- Sr₂Lu₂O₅ (Pbam, orthorhombic): PET-MAD, harmonic, on a structure that the potential relaxed and DFT didn't MLIP-predicted lowest ω_opt(Γ) (< 0 if imaginary) 53 cm-1, maximum phonon frequency at Γ from a machine-learned interatomic potential (no NAC) 568 cm-1, MLIP-predicted frequency of the softest cell-doubling mode (negative for an unstable mode) 30 cm-1, largest imaginary phonon frequency from a machine-learning potential (given as negative, 0 if none) 0 cm-1, phonon ω_max (MLIP) 570 cm-1, average vibrational frequency calculated with a machine-learned force field 264 cm-1
- ZnSc2CrO6 (P-1): PET-OMat, harmonic, on a structure that the potential relaxed and DFT didn't MLIP-predicted lowest ω_opt(Γ) (< 0 if imaginary) 85 cm-1, maximum phonon frequency at Γ from a machine-learned interatomic potential (no NAC) 713 cm-1, MLIP-predicted frequency of the softest cell-doubling mode (negative for an unstable mode) 74 cm-1, largest imaginary phonon frequency from a machine-learning potential (given as negative, 0 if none) 0 cm-1, phonon ω_max (MLIP) 737 cm-1, average vibrational frequency calculated with a machine-learned force field 346 cm-1
- CaMo3P (P-3m1): PET-MAD, harmonic, on a structure that the potential relaxed and DFT didn't MLIP-predicted lowest ω_opt(Γ) (< 0 if imaginary) 13 cm-1, maximum phonon frequency at Γ from a machine-learned interatomic potential (no NAC) 371 cm-1, MLIP-predicted frequency of the softest cell-doubling mode (negative for an unstable mode) 4 cm-1, largest imaginary phonon frequency from a machine-learning potential (given as negative, 0 if none) 0 cm-1, phonon ω_max (MLIP) 371 cm-1, average vibrational frequency calculated with a machine-learned force field 179 cm-1
- BaSr₃Pt₅ (Pbcm, orthorhombic): PET-MAD, harmonic, on a structure that the potential relaxed and DFT didn't MLIP-predicted lowest ω_opt(Γ) (< 0 if imaginary) 12 cm-1, maximum phonon frequency at Γ from a machine-learned interatomic potential (no NAC) 183 cm-1, MLIP-predicted frequency of the softest cell-doubling mode (negative for an unstable mode) 6 cm-1, largest imaginary phonon frequency from a machine-learning potential (given as negative, 0 if none) 0 cm-1, phonon ω_max (MLIP) 183 cm-1, average vibrational frequency calculated with a machine-learned force field 94 cm-1
- Ca₂Y₂O₅ (Cmcm, orthorhombic): PET-MAD, harmonic, on a structure that the potential relaxed and DFT didn't MLIP-predicted lowest ω_opt(Γ) (< 0 if imaginary) 21 cm-1, maximum phonon frequency at Γ from a machine-learned interatomic potential (no NAC) 596 cm-1, MLIP-predicted frequency of the softest cell-doubling mode (negative for an unstable mode) 14 cm-1, largest imaginary phonon frequency from a machine-learning potential (given as negative, 0 if none) 0 cm-1, phonon ω_max (MLIP) 596 cm-1, average vibrational frequency calculated with a machine-learned force field 297 cm-1
- CoSc2VN4 (P21/c): PET-MAD, harmonic, on a structure that the potential relaxed and DFT didn't MLIP-predicted lowest ω_opt(Γ) (< 0 if imaginary) 131 cm-1, maximum phonon frequency at Γ from a machine-learned interatomic potential (no NAC) 735 cm-1, MLIP-predicted frequency of the softest cell-doubling mode (negative for an unstable mode) 72 cm-1, largest imaginary phonon frequency from a machine-learning potential (given as negative, 0 if none) 0 cm-1, phonon ω_max (MLIP) 738 cm-1, average vibrational frequency calculated with a machine-learned force field 386 cm-1
- MoSi₃ (Pmma, orthorhombic): PET-MAD, harmonic, on a structure that the potential relaxed and DFT didn't MLIP-predicted lowest ω_opt(Γ) (< 0 if imaginary) 53 cm-1, maximum phonon frequency at Γ from a machine-learned interatomic potential (no NAC) 516 cm-1, MLIP-predicted frequency of the softest cell-doubling mode (negative for an unstable mode) 18 cm-1, largest imaginary phonon frequency from a machine-learning potential (given as negative, 0 if none) 0 cm-1, phonon ω_max (MLIP) 516 cm-1, average vibrational frequency calculated with a machine-learned force field 292 cm-1
- Ag₃ScO₃ (P-1, triclinic): PET-MAD, harmonic, on a structure that the potential relaxed and DFT didn't MLIP-predicted lowest ω_opt(Γ) (< 0 if imaginary) 6 cm-1, maximum phonon frequency at Γ from a machine-learned interatomic potential (no NAC) 674 cm-1, MLIP-predicted frequency of the softest cell-doubling mode (negative for an unstable mode) -15 cm-1, largest imaginary phonon frequency from a machine-learning potential (given as negative, 0 if none) -15 cm-1, phonon ω_max (MLIP) 674 cm-1
- CaAuGaO₄ (Pnna, orthorhombic): PET-MAD, harmonic, on a structure that the potential relaxed and DFT didn't MLIP-predicted lowest ω_opt(Γ) (< 0 if imaginary) -115 cm-1, maximum phonon frequency at Γ from a machine-learned interatomic potential (no NAC) 662 cm-1, MLIP-predicted frequency of the softest cell-doubling mode (negative for an unstable mode) -92 cm-1, largest imaginary phonon frequency from a machine-learning potential (given as negative, 0 if none) -115 cm-1, phonon ω_max (MLIP) 676 cm-1
- ScMoSbO₆ (P2₁2₁2, orthorhombic): PET-MAD, harmonic, on a structure that the potential relaxed and DFT didn't MLIP-predicted lowest ω_opt(Γ) (< 0 if imaginary) 28 cm-1, maximum phonon frequency at Γ from a machine-learned interatomic potential (no NAC) 933 cm-1, MLIP-predicted frequency of the softest cell-doubling mode (negative for an unstable mode) -22 cm-1, largest imaginary phonon frequency from a machine-learning potential (given as negative, 0 if none) -22 cm-1, phonon ω_max (MLIP) 937 cm-1
- La₃ScGe₃ (P2₁/c, monoclinic): PET-MAD, harmonic, on a structure that the potential relaxed and DFT didn't MLIP-predicted lowest ω_opt(Γ) (< 0 if imaginary) 42 cm-1, maximum phonon frequency at Γ from a machine-learned interatomic potential (no NAC) 225 cm-1, MLIP-predicted frequency of the softest cell-doubling mode (negative for an unstable mode) 25 cm-1, largest imaginary phonon frequency from a machine-learning potential (given as negative, 0 if none) 0 cm-1, phonon ω_max (MLIP) 226 cm-1, average vibrational frequency calculated with a machine-learned force field 118 cm-1
- Bi₂RuO₅ (Immm, orthorhombic): PET-OMat, harmonic, on a structure that the potential relaxed and DFT didn't MLIP-predicted lowest ω_opt(Γ) (< 0 if imaginary) 71 cm-1, maximum phonon frequency at Γ from a machine-learned interatomic potential (no NAC) 649 cm-1, MLIP-predicted frequency of the softest cell-doubling mode (negative for an unstable mode) 42 cm-1, largest imaginary phonon frequency from a machine-learning potential (given as negative, 0 if none) 0 cm-1, phonon ω_max (MLIP) 742 cm-1, average vibrational frequency calculated with a machine-learned force field 302 cm-1
- Sc₂GaB₂ (Pmmm, orthorhombic): PET-OMat, harmonic, on a structure that the potential relaxed and DFT didn't MLIP-predicted lowest ω_opt(Γ) (< 0 if imaginary) 15 cm-1, maximum phonon frequency at Γ from a machine-learned interatomic potential (no NAC) 773 cm-1, MLIP-predicted frequency of the softest cell-doubling mode (negative for an unstable mode) -16 cm-1, largest imaginary phonon frequency from a machine-learning potential (given as negative, 0 if none) -16 cm-1, phonon ω_max (MLIP) 782 cm-1
- Cu₃SF (P31c, trigonal): PET-MAD, harmonic, on a structure that the potential relaxed and DFT didn't MLIP-predicted lowest ω_opt(Γ) (< 0 if imaginary) 58 cm-1, maximum phonon frequency at Γ from a machine-learned interatomic potential (no NAC) 375 cm-1, MLIP-predicted frequency of the softest cell-doubling mode (negative for an unstable mode) 42 cm-1, largest imaginary phonon frequency from a machine-learning potential (given as negative, 0 if none) 0 cm-1, phonon ω_max (MLIP) 375 cm-1, average vibrational frequency calculated with a machine-learned force field 185 cm-1
- SrAgNbO₄ (C2/c, monoclinic): PET-MAD, harmonic, on a structure that the potential relaxed and DFT didn't MLIP-predicted lowest ω_opt(Γ) (< 0 if imaginary) 48 cm-1, maximum phonon frequency at Γ from a machine-learned interatomic potential (no NAC) 818 cm-1, MLIP-predicted frequency of the softest cell-doubling mode (negative for an unstable mode) 26 cm-1, largest imaginary phonon frequency from a machine-learning potential (given as negative, 0 if none) 0 cm-1, phonon ω_max (MLIP) 836 cm-1, average vibrational frequency calculated with a machine-learned force field 303 cm-1
- Ba2Y2S5 (P21/m): PET-MAD, harmonic, on a structure that the potential relaxed and DFT didn't MLIP-predicted lowest ω_opt(Γ) (< 0 if imaginary) 22 cm-1, maximum phonon frequency at Γ from a machine-learned interatomic potential (no NAC) 316 cm-1, MLIP-predicted frequency of the softest cell-doubling mode (negative for an unstable mode) -2 cm-1, phonon ω_max (MLIP) 334 cm-1
- Cu₂TiO₄ (P2/m, monoclinic): PET-OMat, harmonic, on a structure that the potential relaxed and DFT didn't MLIP-predicted lowest ω_opt(Γ) (< 0 if imaginary) -107 cm-1, maximum phonon frequency at Γ from a machine-learned interatomic potential (no NAC) 812 cm-1, MLIP-predicted frequency of the softest cell-doubling mode (negative for an unstable mode) -113 cm-1, largest imaginary phonon frequency from a machine-learning potential (given as negative, 0 if none) -113 cm-1, phonon ω_max (MLIP) 870 cm-1
- Sr₄CaSi₂ (Pmc2₁, orthorhombic): PET-OMat, harmonic, on a structure that the potential relaxed and DFT didn't MLIP-predicted lowest ω_opt(Γ) (< 0 if imaginary) 13 cm-1, maximum phonon frequency at Γ from a machine-learned interatomic potential (no NAC) 250 cm-1, MLIP-predicted frequency of the softest cell-doubling mode (negative for an unstable mode) -31 cm-1, largest imaginary phonon frequency from a machine-learning potential (given as negative, 0 if none) -31 cm-1, phonon ω_max (MLIP) 250 cm-1
- ZnHfN (Pc, monoclinic): PET-MAD, harmonic, on a structure that the potential relaxed and DFT didn't MLIP-predicted lowest ω_opt(Γ) (< 0 if imaginary) -23 cm-1, maximum phonon frequency at Γ from a machine-learned interatomic potential (no NAC) 652 cm-1, MLIP-predicted frequency of the softest cell-doubling mode (negative for an unstable mode) -45 cm-1, largest imaginary phonon frequency from a machine-learning potential (given as negative, 0 if none) -45 cm-1, phonon ω_max (MLIP) 659 cm-1
- CuFeHf2O6 (P21/c): PET-OMat, harmonic, on a structure that the potential relaxed and DFT didn't MLIP-predicted lowest ω_opt(Γ) (< 0 if imaginary) 16 cm-1, maximum phonon frequency at Γ from a machine-learned interatomic potential (no NAC) 773 cm-1, MLIP-predicted frequency of the softest cell-doubling mode (negative for an unstable mode) 5 cm-1, largest imaginary phonon frequency from a machine-learning potential (given as negative, 0 if none) 0 cm-1, phonon ω_max (MLIP) 773 cm-1, average vibrational frequency calculated with a machine-learned force field 338 cm-1
- Nb₂Rh₂B₃ (P6₃/mmc, hexagonal): PET-MAD, harmonic, on a structure that the potential relaxed and DFT didn't MLIP-predicted lowest ω_opt(Γ) (< 0 if imaginary) 117 cm-1, maximum phonon frequency at Γ from a machine-learned interatomic potential (no NAC) 872 cm-1, MLIP-predicted frequency of the softest cell-doubling mode (negative for an unstable mode) 62 cm-1, largest imaginary phonon frequency from a machine-learning potential (given as negative, 0 if none) 0 cm-1, phonon ω_max (MLIP) 872 cm-1, average vibrational frequency calculated with a machine-learned force field 356 cm-1
- AgSbTe3 (C2/m): PET-MAD, harmonic, on a structure that the potential relaxed and DFT didn't MLIP-predicted lowest ω_opt(Γ) (< 0 if imaginary) -22 cm-1, maximum phonon frequency at Γ from a machine-learned interatomic potential (no NAC) 164 cm-1, MLIP-predicted frequency of the softest cell-doubling mode (negative for an unstable mode) -23 cm-1, largest imaginary phonon frequency from a machine-learning potential (given as negative, 0 if none) -23 cm-1, phonon ω_max (MLIP) 167 cm-1
- SrLaCuN2 (Cmcm): PET-MAD, harmonic, on a structure that the potential relaxed and DFT didn't MLIP-predicted lowest ω_opt(Γ) (< 0 if imaginary) 87 cm-1, maximum phonon frequency at Γ from a machine-learned interatomic potential (no NAC) 616 cm-1, MLIP-predicted frequency of the softest cell-doubling mode (negative for an unstable mode) 38 cm-1, largest imaginary phonon frequency from a machine-learning potential (given as negative, 0 if none) 0 cm-1, phonon ω_max (MLIP) 638 cm-1, average vibrational frequency calculated with a machine-learned force field 238 cm-1
- Zr₂OSe₃ (R-3m, rhombohedral), element: O: PET-MAD, harmonic, on a structure that the potential relaxed and DFT didn't MLIP-predicted lowest ω_opt(Γ) (< 0 if imaginary) 13 cm-1, maximum phonon frequency at Γ from a machine-learned interatomic potential (no NAC) 563 cm-1, MLIP-predicted frequency of the softest cell-doubling mode (negative for an unstable mode) 7 cm-1, largest imaginary phonon frequency from a machine-learning potential (given as negative, 0 if none) 0 cm-1, phonon ω_max (MLIP) 563 cm-1, average vibrational frequency calculated with a machine-learned force field 192 cm-1